First-principles data

When an I atom (in H2ISi; bonded to Si, and to La of the surface) of reacted SiH2I2 (split into H2ISi (on La and O) and I (on La)) on clean (0001) surface of hexagonal La<sub>2</sub>O<sub>3</sub> (at a coverage of 0.83/nm²) is calculated with r²SCAN ΔSCF on r²SCAN+rVV10 geometries (remark: not checked against measurements; other products may be lower), the I 3d5/2 binding-energy shift excluding final-state relaxation, relative to I bound to Si in gaseous SiH<sub>2</sub>I<sub>2</sub> is -0.49 eV.